compound	symmetry	theory	C44 [GPa]	ν_VRH	empirically estimated Vickers hardness [GPa]	polycrystalline longitudinal sound velocity [km/s]	v_t (polycrystal) [km/s]	θ_D from elastic constants [K]
Ga4PAs2Sb	I-4	PET-OMat-S (machine-learned potential)	47.48	0.229	5.774	4.698	2.785	316.3